Computed values

ZrIr3B4 (P6_3/m) was studied in r2SCAN+rVV10, where its mass density equals 13.53 g/cm3, its energy above the lowest-energy combination of other phases equals 1 meV/atom, its crystal binding energy relative to isolated atoms equals 7.32 eV atom⁻¹ and its total DOS at the Fermi energy equals 0.32 per eV per atom.